compound & system & method & remark & result \\
\hline
dissociation of adsorbed Rh(C$_{2}$H$_{4}$)(acac) into adsorbed Rh(C$_{2}$H$_{4}$) and adsorbed acetylacetonate on the (111) surface of Rh & acac: acetylacetonate & r²SCAN+rVV10//rev-vdW-DF2 & the same calculation in rev-vdW-DF2 missed its lab check; the slab's lower magnetic state isn't used & forward barrier E$_{a}$,fwd, referenced to the adsorbed reactant 0.31 eV \\
the reaction Ru(hfac)2(CO)* → Ru(hfac)2* + CO* on Ru(0001) & hfac: hexafluoroacetylacetonate & rev-vdW-DF2 & this method missed its lab check; a much lower path may exist & forward barrier E$_{a}$,fwd, referenced to the adsorbed reactant 1.54 eV \\
CCHCH$_{2}$CHC(ads) → CCHCHCHC(ads) + H(ads) on the Ir(111) surface & - & r²SCAN+rVV10//rev-vdW-DF2 & the same calculation in rev-vdW-DF2 missed its lab check & forward barrier E$_{a}$,fwd, referenced to the adsorbed reactant 1.14 eV \\
the reaction MoH2Cp2* → MoHCp2* + H* on Mo(110) precovered with 4.6 NH per nm² & 1.75 nm² cell & optB88-vdW//rev-vdW-DF2 & the same calculation in rev-vdW-DF2 missed its lab check on clean surfaces' barriers & forward barrier E$_{a}$,fwd, referenced to the adsorbed reactant 0.19 eV; apparent activation barrier, referenced to the gas-phase reactant -3.50 eV \\
elementary step SiClF* + * → SiCl* + F* on tetragonal MoSi$_{2}$(112) with Si termination & - & optB88-vdW//rev-vdW-DF2 & the same calculation in rev-vdW-DF2 missed its lab check; the saddle has no imaginary mode on a rigid slab; the surface itself rearranges & forward barrier E$_{a}$,fwd, referenced to the adsorbed reactant 0.76 eV \\
elementary step SiClF* → SiCl* + F* over the silicon-terminated (021) facet of C49-phase TiSi$_{2}$ (axis convention a < c < b) & - & r²SCAN+rVV10//rev-vdW-DF2 & the same calculation in rev-vdW-DF2 missed its lab check & forward barrier E$_{a}$,fwd, referenced to the adsorbed reactant 1.02 eV \\
decomposition of surface-bound CH$_{2}$C(CH$_{2}$)N to surface-bound CH$_{2}$CN and CH$_{2}$ on silicon-terminated NiSi$_{2}$(111) & - & r²SCAN+rVV10//rev-vdW-DF2 & the same calculation in rev-vdW-DF2 missed its lab check & forward barrier E$_{a}$,fwd, referenced to the adsorbed reactant 1.87 eV \\
the reaction CH3NCH* → CH3N* + CH* on Al-terminated RuAl(100) & - & r²SCAN+rVV10//rev-vdW-DF2 & the same calculation in rev-vdW-DF2 missed its lab check & forward barrier E$_{a}$,fwd, referenced to the adsorbed reactant 1.51 eV \\
reaction Ni(CH2CHCH2)(Cp)* → Ni(CH2CHCH2)* + (Cp)* on Ni-terminated δ-Ni2Si(100) (axes b < a < c) & - & r²SCAN+rVV10//rev-vdW-DF2 & the same calculation in rev-vdW-DF2 missed its lab check; the saddle has no imaginary mode on a rigid slab & forward barrier E$_{a}$,fwd, referenced to the adsorbed reactant 0.26 eV; apparent activation barrier, referenced to the gas-phase reactant -3.30 eV \\
CH$_{2}$CH(ads) → CH$_{2}$C(ads) + H(ads) on NiSi(111) with mixed Ni/Si termination & - & RPBE//rev-vdW-DF2 & - & forward barrier E$_{a}$,fwd, referenced to the adsorbed reactant 2.05 eV \\
Al(C$_{2}$H$_{5}$)Cl(ads) → Al(C$_{2}$H$_{5}$)(ads) + Cl(ads) on CoAl(110) with mixed Al/Co termination & - & optB88-vdW//rev-vdW-DF2 & the same calculation in rev-vdW-DF2 missed its lab check & forward barrier E$_{a}$,fwd, referenced to the adsorbed reactant 0.16 eV \\